Simulation summary

| Crystal | Space group | Theory | Result |
|---|---|---|---|
| In4ZnP4Se | R3m, No. 160 | PET-OMat-S (machine-learned potential) | shear modulus (Hill average) 29.00 GPa; Young's modulus (Hill average) 74.31 GPa; elastic constant C11 101.7 GPa; elastic constant C12 37.46 GPa; elastic constant C13 30.36 GPa; elastic constant C33 109.3 GPa |
| GaB2NP2 | P3m1, No. 156 | PET-MAD-S 1.6 (machine-learned potential) | shear modulus (Hill average) 130.3 GPa; Young's modulus (Hill average) 308.9 GPa; elastic constant C11 362.9 GPa; elastic constant C12 68.73 GPa; elastic constant C13 50.64 GPa; elastic constant C33 408.6 GPa |
| GaAlB3N5 | R3m | PET-MAD-S 1.6 (machine-learned potential) | shear modulus (Hill average) 171.1 GPa; Young's modulus (Hill average) 425.9 GPa; elastic constant C11 498.5 GPa; elastic constant C12 176.8 GPa; elastic constant C13 99.18 GPa; elastic constant C33 776.1 GPa |
| Ga4InP5 | I-4m2, No. 119 | GFN1-xTB (tight binding) | shear modulus (Hill average) 37.04 GPa; Young's modulus (Hill average) 94.77 GPa; elastic constant C11 126.3 GPa; elastic constant C12 32.81 GPa; elastic constant C13 54.61 GPa; elastic constant C33 107.7 GPa |
| HgLiKTe2 | I-4m2, No. 119 | PET-OMAD-S (machine-learned potential) | shear modulus (Hill average) 7.05 GPa; Young's modulus (Hill average) 18.94 GPa; elastic constant C11 45.09 GPa; elastic constant C12 7.58 GPa; elastic constant C13 11.06 GPa; elastic constant C33 33.27 GPa |
| AuK4ICl2 | P2/m, No. 10 | MACE-MPA-0 (machine-learned potential) | shear modulus (Hill average) 6.81 GPa; Young's modulus (Hill average) 17.79 GPa; highest zone-centre vibration of the computed cell 136.3 cm⁻¹; Poisson's ratio (Hill average) 0.307; longitudinal speed of sound in a polycrystal 2.825 km/s; transverse speed of sound in a polycrystal 1.491 km/s |
| Mo3WNb2 | Cmm2, No. 35 | PET-OMAD-S (machine-learned potential) | shear modulus (Hill average) 74.69 GPa; Young's modulus (Hill average) 201.3 GPa; Poisson's ratio (Hill average) 0.348; longitudinal speed of sound in a polycrystal 5.316 km/s; transverse speed of sound in a polycrystal 2.569 km/s; elastic Debye temperature 340.6 K |
| CsAcTe2 | P63/mmc | DFT-PBEsol | shear modulus (Hill average) 13.19 GPa; Young's modulus (Hill average) 33.61 GPa; elastic constant C11 41.06 GPa; elastic constant C12 17.25 GPa; elastic constant C13 16.77 GPa |
| Be4NaAs3 | R-3m, No. 166 | PET-OMat-S (machine-learned potential) | shear modulus (Hill average) 39.05 GPa; Young's modulus (Hill average) 95.32 GPa; elastic constant C11 145.3 GPa; elastic constant C12 29.92 GPa; elastic constant C13 22.96 GPa; elastic constant C33 86.30 GPa |
| AlCu2Ni | I4/mmm, No. 139 | MACE-MPA-0 (machine-learned potential) | shear modulus (Hill average) 48.49 GPa; Young's modulus (Hill average) 130.5 GPa; elastic constant C11 169.8 GPa; elastic constant C12 152.8 GPa; elastic constant C13 112.0 GPa; elastic constant C33 179.8 GPa |
| Sr3SiO | Imma, No. 74 | MACE-MPA-0+D3(BJ) (machine-learned potential) | shear modulus (Hill average) 33.23 GPa; Young's modulus (Hill average) 83.31 GPa; Poisson's ratio (Hill average) 0.254; longitudinal speed of sound in a polycrystal 4.943 km/s; transverse speed of sound in a polycrystal 2.841 km/s; elastic Debye temperature 322.3 K |
| AgSbSe | C2/m | PET-OMat-S (machine-learned potential) | shear modulus (Hill average) 11.25 GPa; Young's modulus (Hill average) 29.88 GPa; Poisson's ratio (Hill average) 0.328; longitudinal speed of sound in a polycrystal 2.619 km/s; transverse speed of sound in a polycrystal 1.325 km/s; elastic Debye temperature 148.0 K |
| Na2Cs2PoTe | Imma, No. 74 | PET-MAD-S 1.6 (machine-learned potential) | shear modulus (Hill average) 7.40 GPa; Young's modulus (Hill average) 18.98 GPa; highest zone-centre vibration of the computed cell 179.2 cm⁻¹; energy of mixing from CsNaPo and CsNaTe in the P4/nmm structure 0.274 meV/atom; Poisson's ratio (Hill average) 0.283; longitudinal speed of sound in a polycrystal 2.370 km/s |
| InSc2YN4 | Cmmm, No. 65 | DFT-PBEsol | shear modulus (Hill average) 119.0 GPa; Young's modulus (Hill average) 295.7 GPa; Poisson's ratio (Hill average) 0.242; longitudinal speed of sound in a polycrystal 7.712 km/s; transverse speed of sound in a polycrystal 4.496 km/s |
| Cu3Au-type Ir3Hf | - | PET-OMAD-S (machine-learned potential) | shear modulus (Hill average) 151.5 GPa; Young's modulus (Hill average) 383.6 GPa; elastic constant C11 412.7 GPa; elastic constant C12 203.2 GPa; elastic constant C44 194.0 GPa; highest zone-centre vibration of the computed cell 180.9 cm⁻¹ |
| Co2P2SeS | P2_1, No. 4 | DFT-PBEsol | shear modulus (Hill average) 127.8 GPa; Young's modulus (Hill average) 305.8 GPa; highest zone-centre vibration of the computed cell 439.0 cm⁻¹; energy of mixing from CoPS and CoPSe in the P213 structure 15.81 meV/atom; Poisson's ratio (Hill average) 0.197; longitudinal speed of sound in a polycrystal 7.501 km/s |
| NbNiCuIn | F-43m | PET-OMat-S (machine-learned potential) | shear modulus (Hill average) 45.94 GPa; Young's modulus (Hill average) 124.9 GPa; elastic constant C11 183.2 GPa; elastic constant C12 130.8 GPa; elastic constant C44 66.87 GPa; Poisson's ratio (Hill average) 0.360 |
| Cs2RbInI4 | P2/m | PET-OMat-S+D3(BJ) (machine-learned potential) | shear modulus (Hill average) 4.94 GPa; Young's modulus (Hill average) 12.97 GPa; Poisson's ratio (Hill average) 0.313; longitudinal speed of sound in a polycrystal 2.134 km/s; transverse speed of sound in a polycrystal 1.113 km/s; elastic Debye temperature 100.2 K |
| VTa4C2N3 | P3m1, No. 156 | SevenNet-0 (machine-learned potential) | shear modulus (Hill average) 82.20 GPa; Young's modulus (Hill average) 224.2 GPa; elastic constant C11 421.9 GPa; elastic constant C12 175.1 GPa; elastic constant C13 177.4 GPa; elastic constant C33 582.1 GPa |
| InB3SbAs3 | Pm, No. 6 | MACE-MPA-0 (machine-learned potential) | shear modulus (Hill average) 31.51 GPa; Young's modulus (Hill average) 83.86 GPa; Poisson's ratio (Hill average) 0.331; Vickers hardness (empirical estimate) 4.758 GPa; longitudinal speed of sound in a polycrystal 4.723 km/s; transverse speed of sound in a polycrystal 2.375 km/s |
| VW3GeSi7 | P4mm, No. 99 | PET-MAD-S 1.6 (machine-learned potential) | shear modulus (Hill average) 169.9 GPa; Young's modulus (Hill average) 394.1 GPa; elastic constant C11 350.8 GPa; elastic constant C12 122.9 GPa; elastic constant C13 85.30 GPa; elastic constant C33 453.0 GPa |
| Pd3O8 | R-3 | SevenNet-l3i5 (machine-learned potential) | shear modulus (Hill average) 20.44 GPa; Young's modulus (Hill average) 57.10 GPa; elastic constant C11 198.7 GPa; elastic constant C12 121.3 GPa; elastic constant C13 47.61 GPa; elastic constant C33 96.18 GPa |
| CaSr3O4 | P-43m, No. 215 | rigid-ion Morse (force field) | shear modulus (Hill average) 5.92 GPa; Young's modulus (Hill average) 17.13 GPa; highest zone-centre vibration of the computed cell 429.7 cm⁻¹; energy of mixing from CaO and SrO in the F-43m structure 6.051 meV/atom; Poisson's ratio (Hill average) 0.448; longitudinal speed of sound in a polycrystal 4.234 km/s |
| NiNbTa | Fmmm, No. 69 | SevenNet-l3i5 (machine-learned potential) | shear modulus (Hill average) 42.48 GPa; Young's modulus (Hill average) 119.4 GPa; Poisson's ratio (Hill average) 0.405; longitudinal speed of sound in a polycrystal 4.788 km/s; transverse speed of sound in a polycrystal 1.911 km/s; elastic Debye temperature 256.7 K |